Simulation summary

crystal	symmetry	theory	remark	net magnetic moment μ [μB per atom]
monoclinic CN5Zr6	No. 12	r²SCAN	-	0.00
monazite-type strontium selenate	-	r²SCAN	-	0.00
orthorhombic K2O2Pt	No. 71	HSE06+D3	-	0.00
monoclinic Ba2Ni5Si4	No. 12	r²SCAN	-	0.00
KDyTe2	R-3m	r²SCAN	4f moments left out	0.00
CuScTe2	R3m	r²SCAN	-	0.00
monoclinic Mg2Nb2O7	No. 12	r²SCAN	-	0.00
KTmS2	R-3m	r²SCAN+rVV10	4f moments left out	0.00
MgCoSiO4	Pnma	r²SCAN+U	-	0.00
orthorhombic HgO5Zr2	No. 63	HSE	-	0.00
monoclinic Ba4Ce2In2O11	No. 6	r²SCANh	-	0.00
Fe5Ge	P-3m1	r²SCAN	-	2.14
trigonal HfLi2N2	No. 164	r²SCAN	-	0.00
tetragonal GeNY3	No. 127	GGA-PBEsol	the magnetic order is undecided	0.10
tetragonal HfNiY	No. 129	r²SCAN+rVV10	-	0.00
cubic CdHfPd2	No. 225	r²SCAN	-	0.00
rhombohedral Cr2Ra3S6	No. 167	r²SCAN	-	0.00
triclinic Al2O12Sn4	No. 2	r²SCAN+rVV10	-	0.00
tetragonal BeLiP	No. 129	r²SCAN	-	0.00
hexagonal Al9Ni2Sr	No. 191	r²SCAN	-	0.00
monoclinic BrNa2O2	No. 15	r²SCAN+rVV10	the magnetic order is undecided	0.20
monoclinic AsIn3P2	No. 9	HSE	-	0.00
monoclinic BiTe2	No. 12	r²SCAN+rVV10	-	0.00
orthorhombic Au7Li2Pd3	No. 69	r²SCAN	-	0.00